At the r²SCAN level, an O atom (bonded to 2 Ga and 1 Zn; 3.18 Å from the defect) at interstitial H (charge +1; as a hydroxyl; nearest metals Ga at 2.4 Å, Ga at 2.6 Å, Zn at 2.6 Å, Zn at 2.9 Å and Ga at 3.0 Å) in reduced-density amorphous InGaZnO4 (ρ = 5.53 g cm⁻³) (remark: such values missed their lab check; a learned potential made the glass) shows a ¹⁷O quadrupole coupling C_Q (eQV_zz/h) of 5.47 MHz and an asymmetry parameter η of the electric field gradient tensor of 0.51.